Computed values

As measured, RbIO3 (R3m) has a density of 4.56 g/cm³. Calculations on RbIO3 [No. 160] with r²SCAN yield a crystal density of 4.62 g/cm^3, a signed distance to the hull of all other phases (positive above) of -115 meV per atom and a cohesive energy of 3.11 eV per atom. With r²SCAN, we obtain for ScAl2O3N [No. 160] a crystal density of 3.68 g/cm^3, a signed distance to the hull of all other phases (positive above) of 35 meV per atom and a cohesive energy of 6.49 eV per atom. Calculations on Li2ZrP2 [No. 164] with r²SCAN yield a crystal density of 3.25 g/cm^3, a signed distance to the hull of all other phases (positive above) of -23 meV per atom, a cohesive energy of 4.21 eV per atom and a DOS(E_F) of 0.03 per eV per atom. Calculations on MgCrMoO4 [No. 91] with r2SCAN+U yield a crystal density of 5.00 g/cm^3 and a signed distance to the hull of all other phases (positive above) of 4 meV per atom. With r²SCAN, we obtain for Li2MgSiS4 [Pnma] a crystal density of 1.78 g/cm^3 and a cohesive energy of 3.90 eV per atom. With r2SCAN+rVV10, we obtain for NaLiZnBr4 [I-4] a crystal density of 3.63 g/cm^3 and a cohesive energy of 2.89 eV per atom. Calculations on Tl3GaF6 [No. 225] with r²SCAN yield a crystal density of 7.30 g/cm^3, a signed distance to the hull of all other phases (positive above) of 32 meV per atom and a cohesive energy of 3.77 eV per atom. With r2SCAN+rVV10, we obtain for Y2TlC [No. 194] a crystal density of 7.21 g/cm^3, a signed distance to the hull of all other phases (positive above) of 41 meV per atom, a cohesive energy of 5.22 eV per atom and a DOS(E_F) of 0.62 per eV per atom. With r²SCAN, we obtain for ordered K2Mg0.5Zn0.5O2 [No. 50] a crystal density of 3.08 g/cm^3, a signed distance to the hull of all other phases (positive above) of 16 meV per atom and a cohesive energy of 3.48 eV per atom. With rev-vdW-DF2, we obtain for Ba2Pb [No. 136] a crystal density of 4.62 g/cm^3, a signed distance to the hull of all other phases (positive above) of 259 meV per atom and a DOS(E_F) of 0.36 per eV per atom. Calculations on Ca3O(OH)4 [R-3m] with r2SCAN+rVV10 yield a crystal density of 2.58 g/cm^3, a signed distance to the hull of all other phases (positive above) of 9 meV per atom and a cohesive energy of 4.77 eV per atom. When YB2 (P6/mmm) is measured, the density is 5.05 g/cm³ (AlB2 type, calculated from the unit cell). Calculations on AlB2-type YB2 with r2SCAN+rVV10 yield a crystal density of 5.06 g/cm^3, a signed distance to the hull of all other phases (positive above) of -20 meV per atom, a cohesive energy of 6.30 eV per atom and a DOS(E_F) of 0.29 per eV per atom. Calculations on WTe2O7 [No. 31] with r2SCAN+D4 yield a crystal density of 5.82 g/cm^3. With GGA-PBEsol, we obtain for BaMg3Cd2 [No. 191] a crystal density of 4.51 g/cm^3 and a DOS(E_F) of 0.60 per eV per atom. With r²SCAN, we obtain for PdPt2 [No. 194] a crystal density of 18.12 g/cm^3, a signed distance to the hull of all other phases (positive above) of 26 meV per atom, a cohesive energy of 5.16 eV per atom and a DOS(E_F) of 1.78 per eV per atom. With r2SCAN+rVV10, we obtain for Ag2GeP2 [No. 122] a crystal density of 6.13 g/cm^3, a cohesive energy of 3.50 eV per atom and a DOS(E_F) of 0.009 per eV per atom. In the lab, CsCaCl3 (Pm-3m) shows a density of 2.9 g/cm³. Calculations on cubic perovskite CsCaCl3 [Pm-3m] with r2SCAN+rVV10 yield a crystal density of 3.00 g/cm^3, a signed distance to the hull of all other phases (positive above) of -19 meV per atom and a cohesive energy of 4.08 eV per atom. Calculations on BaAgAuSe2 [No. 119] with r2SCAN+rVV10 yield a crystal density of 8.21 g/cm^3 and a cohesive energy of 3.84 eV per atom. With r²SCAN, we obtain for LaNiGe2Si [No. 44] a crystal density of 6.76 g/cm^3, a cohesive energy of 4.83 eV per atom and a DOS(E_F) of 0.215 per eV per atom. With r²SCAN, we obtain for ThPaPt2 [P21/c] a crystal density of 15.16 g/cm^3, a signed distance to the hull of all other phases (positive above) of 33 meV per atom, a cohesive energy of 7.03 eV per atom and a DOS(E_F) of 0.95 per eV per atom. In experiments on BiF3 (cubic, Fm-3m), the density is 8.3 g/cm³ (298 K). In experiments on BiF3 (phase not stated), the cohesive energy is 3.47 eV per atom (heats of formation). With r2SCAN+rVV10, we obtain for BiF3 [P63/mmc] a crystal density of 8.67 g/cm^3, a signed distance to the hull of all other phases (positive above) of 34 meV per atom and a cohesive energy of 3.94 eV per atom. Experiment gives NbS3 (P-1) a density of 4.143 g/cm³ (distorted ZrSe3 type). With r2SCAN+D4, we obtain for NbS3-I [No. 2] a crystal density of 4.05 g/cm^3 and a signed distance to the hull of all other phases (positive above) of 19 meV per atom. With r²SCAN, we obtain for Mg2RhB6 [Pmma] a crystal density of 4.27 g/cm^3, a signed distance to the hull of all other phases (positive above) of 41 meV per atom, a cohesive energy of 5.37 eV per atom and a DOS(E_F) of 0.21 per eV per atom. Calculations on TlNiTiTe3 [P21/m] with r2SCAN+rVV10 yield a crystal density of 7.35 g/cm^3, a signed distance to the hull of all other phases (positive above) of 17 meV per atom, a cohesive energy of 3.82 eV per atom and a DOS(E_F) of 0.51 per eV per atom.